Q: What does optB88-vdW//r2SCAN+rVV10 give for the reaction RuCpEt(CO)2 → Ru(C5H5)(CO)2* + Et* (opening one of the surface's Si-Si bonds; RuCpEt(CO)2 = dicarbonyl(cyclopentadienyl)(ethyl)ruthenium) on Si(100)-(2×1):H with one H per dimer atom (cell footprint 1.18 nm²) (remark: r2SCAN+rVV10 missed its lab check on barriers)?
A: The activation barrier relative to the adsorbed state is 2.08 eV and the ΔE‡ relative to the separated reactants is 1.40 eV.

Task: estimate the LAK on r2SCAN geometries result for an O atom (bonded to 3 Ga; 3.18 Å from the defect) at an O vacancy (charge 0; the missing O was bonded to 3 Ga; nearest metals Ga at 1.5 Å, Ga at 1.6 Å, Ga at 2.2 Å, Ga at 3.4 Å and Ga at 3.5 Å) in amorphous Ga2O3 (remark: such values missed their lab check; a learned potential made the glass).
Answer: nuclear quadrupole coupling constant C_Q of ¹⁷O 4.92 MHz

Task: estimate the DFT (r2SCAN) result for O diffusion along the Σ13 (510)[001] symmetric tilt grain boundary in bcc Mo (remark: this method missed its lab check).
Answer: interstitial O E_m ∥ [001] 0.63 eV and interstitial O E_m ∥ [1-50] 2.43 eV

Task: estimate the HSE06 at r2SCAN's lattice result for a H–Hf defect pair (H_i–Hf_Si) in alpha-quartz SiO2 (charge +1, C1 symmetry, local vibrational mode: the only one found about its light atoms, mainly a stretch of O-H) (remark: further local modes may be missing; rough, as the stretch pulls hard on its neighbours).
Answer: harmonic frequency 3297 cm-1

Task: estimate the rev-vdW-DF2 result for an ordered monolayer of the carboxylic acid C13H26O2 (R-COOH → RCOO* + H*, R = dodecyl, H* on a surface anion) on bare α-Al2O3(0001) (2.56 molecules per nm², 1 per cell) (remark: this kind of calculation missed its lab check; such changes were mostly too negative).
Answer: work function shift relative to the uncoated surface, from the vacuum potential step in the absence of band bending -0.22 eV

Q: What does scalar-relativistic PBE0 give for a single gas-phase pair of neutral Ta and Ir atoms (lowest electronic state found, relative to the separated-atom limit) (remark: not checked against measurements)?
A: The E_int at R = 1 Å is 276.6 eV.

Task: estimate the r2SCAN+SOC + Boltzmann transport with a constant mean free path result for K3Au5Tl in Imma (crystal structure from r2SCAN, cell edges a, c, b in order of increasing length) (remark: the same calculation in r2SCAN missed its lab check).
Answer: weak-field ordinary Hall coefficient at 295 K with the magnetic field along the a axis -23.9 ×10⁻¹⁰ m³/C, ordinary low-field Hall coefficient R_H for B ∥ b at 295 K (negative for electrons) -15.2 ×10⁻¹⁰ m³/C, ordinary part of the weak-field Hall coefficient at 295 K for H//c (R_H < 0 if electron-like) -7.53 ×10⁻¹⁰ m³/C and direction-averaged ordinary low-field Hall coefficient R_H at 295 K (negative for electrons) -15.5 ×10⁻¹⁰ m³/C

Task: estimate the DFT (r2SCAN) result for a Zn atom (bonded to 4 O; 3.68 Å from the defect) at interstitial H (charge +1; as a hydroxyl; nearest metals In at 2.5 Å, Zn at 2.6 Å, Zn at 2.8 Å, Ga at 2.9 Å and Zn at 3.2 Å) in low-density amorphous InGaZnO4 (5.53 g/cm³) (remark: such values missed their lab check; a learned potential made the glass).
Answer: ⁶⁷Zn quadrupole coupling constant (C_Q) -26.3 MHz and asymmetry η_Q of the quadrupole coupling tensor 0.88

Task: estimate the ωB97M-V//ωB97X-D3(BJ) result for gaseous SbMe2(SMe) (name: (methanethiolato)dimethylantimony).
Answer: weight of S-centered 3p orbitals in the vertical-ionization hole orbital 66 %, weight of Sb-centered 5p orbitals in the vertical-ionization hole orbital 14 %, weight of C-centered 2p orbitals in the vertical-ionization hole orbital 8 %, weight of H-centered 1s orbitals in the vertical-ionization hole orbital 5 %, weight of Sb-centered 5s orbitals in the vertical-ionization hole orbital 4 % and root-mean-square radius of the orbital emptied on vertical ionisation 2.0 Å

Task: estimate the CCSD(T)//ωB97X-D3(BJ) result for the gas-phase ion-pair formation e⁻ + GeMe2(vinyl) → GeMe2⁺ + C2H3⁻ + e⁻ (remark: not checked against measurements).
Answer: thermochemical threshold at 0 K 9.77 eV

Task: estimate the DFT (r2SCAN) result for a Ga atom (bonded to 5 O at 1.86 to 2.16 Å) in In-Ga-Zn oxide (amorphous, 1:4:1 metal atomic ratio) (quenched structure 2, no defects) (remark: such values missed their lab check; a learned potential made the glass).
Answer: ⁷¹Ga quadrupole coupling constant (C_Q) 11.8 MHz and asymmetry η_Q of the quadrupole coupling tensor 0.60

Task: estimate the transition-state theory on HSE06-D3(BJ)//r2SCAN+rVV10 result for the reaction NH2* + H* → NH3(g) (recombinative desorption) at two neighbouring top atoms (Ga-NH2 and Ga-H) on otherwise hydrogen-covered Al0.25Ga0.75N(0001) surface (H coverage of 3/4 monolayer, surface supercell of 1.04 nm²) (remark: r2SCAN+rVV10 missed its lab check on barriers; one random arrangement of the alloy; the products lie above the transition state; the surface rearranged as it relaxed).
Answer: base-10 logarithm of the barrier-crossing rate constant in s⁻¹ at 700 °C 5.4, base-10 logarithm of the barrier-crossing rate constant in s⁻¹ at 900 °C 6.9 and base-10 logarithm of the barrier-crossing rate constant in s⁻¹ at 1100 °C 7.9